Computed values

V_O near the a-Al₂O₃/a-SiO₂ interface, z = 3.2 Å into a-Al₂O₃ (z = 0 at interface 2), bonding neighbors: 3 Al; HSE06 hybrid DFT (remark: one site in one model; one charge is only metastable; the glass itself may hold the carrier; this method missed its lab check; includes rebonding); vertical level above valence band of amorphous Al2O3 (charge -1 to 0) 4.26 eV; relaxation energy after the vertical transition (charge -1 to 0) 1.48 eV; mass-weighted displacement ΔQ between the charge states (0/-1) 4.7 amu^½ Å